First-principles data

C5H4N2O3Te2 in P-1
functional: r2SCAN+D3(BJ)-ATM
calculated smallest direct gap: 2.176 eV

CaNiF5 in Immm
functional: SevenNet-0 (machine-learned potential)
remark: doubtful: it relaxed to a cell whose proportions differ from the given one's by over 8%
volume: 14.7 Å³ per atom

Cs2MnF5 (cesium manganese fluoride) in P4/mmm, (001) biaxial strain, ε = +0.5%
functional: GGA-PBEsol
remark: not the ground state
net magnetic moment: 0.50 μB per atom

MgZn3Se4 (magnesium zinc selenide) in P-43m
functional: mBEEF
formation energy: -0.90 eV per atom

CrSn2 in P6222
functional: PET-OMat-S (machine-learned potential)
remark: without LO-TO splitting
highest zone-center phonon frequency: 146 cm⁻¹

TiSn2PtSe8 (titanium tin platinum selenide) in Cm
functional: r2SCAN+rVV10
formation energy: -0.63 eV per atom

intermetallic Ba2In5Al3 in P-4m2, (001) biaxial strain, ε = -0.75%
functional: GGA-PBEsol
energy relative to the unstrained cell: 0.835 meV/atom
mean in-plane stress, positive in tension: -0.655 GPa

PtIn2GeO6 in R3, +3.6% [0001] uniaxial strain
functional: r²SCAN
volume: 12.0 Å³ per atom